First-principles data

Crystal; Case; Theory; Remark; Biaxial strain coefficient of the formation energy ((001) plane, tensile strain positive) in charge state -1, Fermi energy at the valence-band maximum [meV/%]; Strain derivative of the defect formation energy for uniaxial stress along [100] (tensile strain positive), charge state -1, EF at the VBM, minimum over defect orientations [meV/%]; Formation energy change per unit tensile strain under [100] uniaxial stress, highest value over orientations, q = -1, EF at the valence band maximum [meV/%]
corundum (Al2O3); nearest-neighbor Si_Al–Cl_O pair, most favourable atomic arrangement for each defect charge; DD-r2SCAN; "the supercell may bias an open shell's anisotropy; not checked against measurements"; -771; -335; -214